Simulation summary

amorphous Ga-Zn oxide (Ga:Zn = 2:1), O atom (neighbours Ga at 1.86 Å (which has 5 O), Ga at 1.87 Å (4 O), Zn at 1.94 Å (3 O); 2.48 Å from the defect) at an O vacancy with one H 2.8 Å away (charge -1; as H on metal; the missing O was bonded to 2 Ga and 1 Zn; the metals nearest to the vacant site are Ga at 1.5 Å, Ga at 1.5 Å, Zn at 2.6 Å, Ga at 3.5 Å and Zn at 3.5 Å) / r2SCAN ΔSCF (remark: not checked against measurements; a learned potential made the glass; metals trap two of the electrons; without the cell's charged background, about 0.2 eV higher per unit of positive charge) / O 1s XPS binding energy shift vs. the mean over O atoms in the defect-free film: -0.78 eV
orthorhombic zirconium disilicide (Cmcm, orthorhombic), cleavage on the (101) plane, C49, c < a < b, split within one atomic plane, Si-terminated on one side and Zr plus Si terminated on the other / PBEsol on rescaled r2SCAN geometries (remark: not checked against measurements; this cut was chosen for its relaxed work, and a flat one may break fewer bonds) / sum of the unrelaxed surface energies of the two cleavage faces (γ1 + γ2): 4.24 J/m^2 / maximum traction under rigid separation (estimated at the r2SCAN peak-traction opening): 27.2 GPa
bare (0001) surface of θ-TaN ending in an Ta layer, ordered monolayer of the phosphonic acid C10H6F17O3P (R-PO(OH)2 → RPO3H* + ½ H2, R = 1H,1H,2H,2H-perfluorodecyl), 1-molecule cell, 3.36 molecules/nm² / BEEF-vdW on rev-vdW-DF2 geometries (remark: this kind of calculation missed its lab check; such changes were mostly too negative; a packing that reacted further is lower, so the layer may not last) / WF shift vs. uncoated substrate: -2.37 eV
transition state of the gas-phase oxygen transfer Ir(hfac)(CO) + N2O → IrO(hfac)(CO) + N2, singlet path; hfac: hexafluoroacetylacetonate / ωB97X-D3(BJ) / r(N–O) for the bond being broken: 1.52 Å / bond order (Mayer) of the N–O bond undergoing cleavage: 0.70 / interatomic distance R(Ir-O) of the incipient bond: 1.91 Å / MBO(Ir···O) for the bond being formed: 0.91